{"formula": "ZnInGaO4", "sg": "R3m", "case": "point defect Fe_i, ordered structure, charge state +3, 5 unpaired electrons, free-carrier scattering neglected, defect concentration 1 × 10²⁰ cm⁻³", "xc": "r2SCAN + T-matrix and Boltzmann transport", "remark": "this method missed its lab check on dopants that give free carriers; the defect's scattering is probably a little low; leaves out scattering by the defect's spin or reorientation; the real, disordered material conducts heat much less well", "mean phonon-defect scattering rate from the force-constant change alone (1.5 THz) [ns⁻¹]": 8.2}
{"formula": "wurtzite AlN", "sg": "P63mc", "case": "Ag on Al's site, charge +1, 3 unpaired electrons, no free-carrier scattering, 1e20 defects/cm³", "xc": "PBEsol (partly with r2SCAN force constants) + T-matrix and Boltzmann transport", "remark": "the same calculation in r2SCAN missed its lab check on dopants that give free carriers; the defect's scattering is probably a little low; leaves out scattering by the defect's spin or reorientation; from a small supercell, whose images affect the defect strongly", "mean phonon-defect scattering rate from the force-constant change alone (2 THz) [ns⁻¹]": 0.69, "mean phonon-defect scattering rate from the force-constant change alone (3 THz) [ns⁻¹]": 4.2, "mean phonon-defect scattering rate from the force-constant change alone (4 THz) [ns⁻¹]": 21, "mean phonon-defect scattering rate from the force-constant change alone (6 THz) [ns⁻¹]": 160, "mean phonon-defect scattering rate from the force-constant change alone (8 THz) [ns⁻¹]": 110, "mean phonon-defect scattering rate from the force-constant change alone (12 THz) [ns⁻¹]": 94}
{"formula": "C", "sg": "Fd-3m", "case": "point defect Ba_C, net charge -2 per defect, number density 1 x 10^20/cm^3, scattering by free charge carriers excluded", "xc": "HSE06 (partly with r2SCAN force constants) + T-matrix and Boltzmann transport", "remark": "the same calculation in r2SCAN missed its lab check on dopants that give free carriers; from a small supercell, whose images affect the defect strongly", "mean phonon-defect scattering rate from the force-constant change alone (4 THz) [ns⁻¹]": 1.2, "mean phonon-defect scattering rate from the force-constant change alone (6 THz) [ns⁻¹]": 7.6, "mean phonon-defect scattering rate from the force-constant change alone (8 THz) [ns⁻¹]": 36, "mean phonon-defect scattering rate from the force-constant change alone (12 THz) [ns⁻¹]": 370, "mean phonon-defect scattering rate from the force-constant change alone (16 THz) [ns⁻¹]": 180, "mean phonon-defect scattering rate from the force-constant change alone (24 THz) [ns⁻¹]": 160}
{"formula": "InP", "case": "point defect Ni_i, q = +1, 1 unpaired spin, defect density 1e20 cm⁻³, without phonon-carrier scattering", "xc": "PBEsol (partly with r2SCAN force constants) + T-matrix and Boltzmann transport", "remark": "the same calculation in r2SCAN missed its lab check on dopants that give free carriers; the defect's scattering is probably a little low; leaves out scattering by the defect's spin or reorientation; from a small supercell, whose images affect the defect strongly; sensitive to a small gap between the defect's levels", "mean phonon-defect scattering rate from the force-constant change alone (0.5 THz) [ns⁻¹]": 0.033, "mean phonon-defect scattering rate from the force-constant change alone (1 THz) [ns⁻¹]": 1.4, "mean phonon-defect scattering rate from the force-constant change alone (1.5 THz) [ns⁻¹]": 48, "mean phonon-defect scattering rate from the force-constant change alone (2 THz) [ns⁻¹]": 56, "mean phonon-defect scattering rate from the force-constant change alone (3 THz) [ns⁻¹]": 25}